* W₄S₅Se₃ (P3m1): GGA-PBE calculated band gap 0.63 eV
* CdZnMg₂O₄ (P-4m2): HSE06@PBE calculated band gap 2.98 eV
* ScInN₂ (P3m1): PW91 calculated band gap 1.22 eV
* HfSnSSe3, sheet, +3% biaxial strain in its plane: GGA-PBEsol (remark: doubtful: the gap is so narrow that the bands may be crossed or inverted) calculated band gap 0.09 eV